Computed values

The reaction Hf(CH3COO)2* + CH3COOH(g) → Hf(CH3COO)3* + H* (on O) at a top Hf atom (originally bonded to 5 O) on bare amorphous HfO2 surface (surface unit cell of 1.19 nm²) was studied in rev-vdW-DF2//r2SCAN+rVV10 (remark: not checked against measurements; a state may be metastable; one patch of a glass that a learned potential made), where its reaction energy of the ligand's uptake equals -0.88 eV.
Within transition-state theory on rev-vdW-DF2//r2SCAN+rVV10, the reaction HexSH → C6H13S* + H* (by S-H scission, opening one of the surface's Si-O bonds; HexSH = hexanethiol) on methyl-functionalized amorphous SiO2 (model of SiOCH) with 2.8 Si-CH3/nm² and 1.4 OH/nm² (cell footprint 1.45 nm², gas pressure set to 10 Pa) (remark: this method missed its lab check on sticking probabilities; one patch of a glass that a learned potential made; the product can fall back, so it assumes a further step that takes 1 s; the slab may have a lower form; with estimated vibrations) is found to have a log10 of the net rate per site in s⁻¹, ignoring competing reactions (150 °C) of -26.0, a log10 of the net rate per site in s⁻¹, ignoring competing reactions (250 °C) of -23.9, a log10 of the net rate per site in s⁻¹, ignoring competing reactions (350 °C) of -22.4 and a log10 of the net rate per site in s⁻¹, ignoring competing reactions (450 °C) of -21.3.
An O self-interstitial (O_i) in bixbyite indium oxide (μ_tot(q = +2) = 0 μB, μ_tot(q = +1) = 1 μB, q = +2 in a metastable atomic configuration) was studied in HSE06 hybrid DFT (remark: one vibration describes it poorly; such values missed their lab check), where its effective phonon energy (charge +2, along the +2/+1 configuration coordinate) equals 55 meV and its effective phonon energy (charge +1, along the +2/+1 configuration coordinate) equals 35 meV.
The band of the N-H stretch of hydrogen-bonded NH2 bonded to Al (3 modes per cell) on AlN(0001), with NH2 on three in four of the top Al atoms and NH3 on the rest (1.0 nm² cell) was studied in r2SCAN+rVV10 (remark: not checked against measurements; the slab has an unscreened polarization field), where its infrared intensity (per cell, field normal to the surface) equals 0.1 km/mol.